Calculated properties

Formula; Symmetry; Method; Result
Pd6Ag5Sb; Immm, No. 71; DFT (r2SCAN); "⟨V_Bader⟩(Pd) 16.7 Å3; ⟨V_Bader⟩(Ag) 16.0 Å3; ⟨V_Bader⟩(Sb) 16.4 Å3"
Ag3Ga8Al2; C2/m, No. 12; DFT (r2SCAN); "⟨V_Bader⟩(Ag) 18.7 Å3; ⟨V_Bader⟩(Ga) 19.4 Å3; ⟨V_Bader⟩(Al) 12.8 Å3"
La3Pd8Zn; R3m, No. 160; DFT (r2SCAN); "⟨V_Bader⟩(La) 20.8 Å3; ⟨V_Bader⟩(Pd) 19.1 Å3; ⟨V_Bader⟩(Zn) 17.5 Å3"
Th2Zn2In; Cmmm, No. 65; DFT (r2SCAN); "⟨V_Bader⟩(Th) 26.4 Å3; ⟨V_Bader⟩(Zn) 19.7 Å3; ⟨V_Bader⟩(In) 29.2 Å3"
Ni2PdTe6; P-31m; r2SCAN+rVV10; "⟨V_Bader⟩(Ni) 12.6 Å3; ⟨V_Bader⟩(Pd) 18.3 Å3; ⟨V_Bader⟩(Te) 27.7 Å3"
Ta2AlB; P6_3/mmc, No. 194; DFT (r2SCAN); "⟨V_Bader⟩(Ta) 15.3 Å3; ⟨V_Bader⟩(Al) 17.9 Å3; ⟨V_Bader⟩(B) 11.5 Å3"
YRh2Sn; Fm-3m, No. 225; DFT (r2SCAN); "⟨V_Bader⟩(Y) 13.2 Å3; ⟨V_Bader⟩(Rh) 20.1 Å3; ⟨V_Bader⟩(Sn) 18.9 Å3"
CaPt2Zn3; P6/mmm, No. 191; DFT (r2SCAN); "⟨V_Bader⟩(Ca) 13.6 Å3; ⟨V_Bader⟩(Pt) 23.8 Å3; ⟨V_Bader⟩(Zn) 14.8 Å3"
Ti3WNi2; P4/mmm, No. 123; DFT (r2SCAN); "⟨V_Bader⟩(Ti) 10.1 Å3; ⟨V_Bader⟩(W) 21.3 Å3; ⟨V_Bader⟩(Ni) 17.0 Å3"
Ac2CoRhO6; P2_1/c, No. 14; r2SCAN+U; "⟨V_Bader⟩(Co) 8.3 Å3; ⟨V_Bader⟩(Rh) 10.6 Å3; ⟨V_Bader⟩(Ac) 20.0 Å3; ⟨V_Bader⟩(O) 11.7 Å3"
CaRh6Sn3Si; P-6m2, No. 187; DFT (r2SCAN); "⟨V_Bader⟩(Ca) 13.6 Å3; ⟨V_Bader⟩(Rh) 18.2 Å3; ⟨V_Bader⟩(Sn) 18.8 Å3; ⟨V_Bader⟩(Si) 9.6 Å3"
C10H12N6O2; P21/c; r2SCAN+rVV10; "⟨V_Bader⟩(C) 9.2 Å3; ⟨V_Bader⟩(H) 4.4 Å3; ⟨V_Bader⟩(O) 20.3 Å3; ⟨V_Bader⟩(N) 13.3 Å3"